Simulation summary

* Hf3Si3N8 (R3): BLYP (remark: doubtful: it includes the strain energy of another functional's geometry) ΔHf -1.26 eV per atom
* GaAlN2 (R3m): PBE ΔHf -0.96 eV per atom
* Sr2PbNbO6 (I4/m): MACE-MPA-0 (machine-learned potential) ΔHf -2.49 eV per atom
* Pb2CdI6 (P3m1): LDA ΔHf -1.01 eV per atom
* NaScPBr (R3m): r²SCAN ΔHf -1.50 eV per atom
* Zn3H4O5 (P-3m1): MACE-MPA-0+D3(BJ) (machine-learned potential) ΔHf -1.33 eV per atom
* β-Mg3As2 (P-3m1): PBEsol ΔHf -0.61 eV per atom; vs observed: Mg3As2 (phase not stated): formation enthalpy = -440 kJ/mol (298 K, Knudsen effusion mass spectrometry)
* TaW (P4/nmm): LAK ΔHf -0.06 eV per atom